r2SCAN run on CsKPt3Se4 in Fmm2 finished: volume = 28.7 Å³ per atom
LDA run on Ba2CaO3 in Immm finished: volume = 17.9 Å³ per atom
BEEF-vdW run on BiNaTe2Zr2 in R-3m finished: volume = 28.6 Å³ per atom
r2SCAN run on La4PtIn3 in Pmm2 finished: volume = 30.9 Å³ per atom